Ta3SBr7 (Cm) (+3% axial strain in the [010] direction) was studied in r2SCAN+D3(BJ), where its longest Ta bond length in the first coordination shell equals 2.892 Å and its mean transverse normal strain equals -0.702 %.
Within PBEsol, epsilon-cobalt monosilicide (under biaxial strain of -1.5% in the (110) plane) is found to have a strain energy per atom of 7.070 meV atom⁻¹ and a ⟨σ∥⟩ (tension positive) of -7.202 GPa.
Within r²SCAN, SrCa2Ni9 (R-3m) (remark: doubtful: the average over energy may be far from the value at the Fermi level itself, and can even change the other way) is found to have a DOS within ~0.4 eV of EF of 0.856 states/eV per atom.
AgCuPS4 (I-4) (under biaxial strain of +1.5% in the (001) plane) was studied in SCAN+rVV10, where its calculated bandgap energy equals 0.00 eV.
Within WC, Mg3YTe4 (Cmmm) is found to have a DOS within ~0.2 eV of EF of 0.378 states/eV per atom.
Au8Ag (I4/mmm) (+1% axial strain in the [110] direction) was studied in r²SCAN, where its density equals 17.50 g/cm3.
BaSrNi2Zn2Ge4 (C222) (pressurized to 8 GPa) was studied in r²SCAN, where its a-axis lattice constant equals 5.883 Å, its unit-cell parameter b equals 10.25 Å, its lattice constant c equals 5.893 Å, its density equals 7.136 g/cm3, its average nearest-neighbor distance equals 2.585 Å and its minimum first-shell coordination distance d_min of Sr equals 3.209 Å.
Within PBEsol, BaPbTiNbO6 (I4/mmm) (pressurized to 4.5 GPa) is found to have a DOS within ~0.4 eV of EF of 0.222 states/eV per atom.
Within PBEsol, Pd2GeS6 (C2/m) is found to have a mh* (harmonic average over directions) of 1.087 m_0.
ScHfCoZn (P4mm) (antiferromagnetic order between adjacent (100) planes) was studied in PBEsol (remark: doubtful), where its magnetic moment per atom equals 0.00 μ_B/atom.
C10H10O4Te2 (P-1) (pressurized to 1 GPa) was studied in HSE06+D3, where its calculated bandgap energy equals 3.29 eV.
Within HSEsol, Ta3CrAl2C2 (P3m1) is found to have an atomic volume of 13.2 Å3/atom.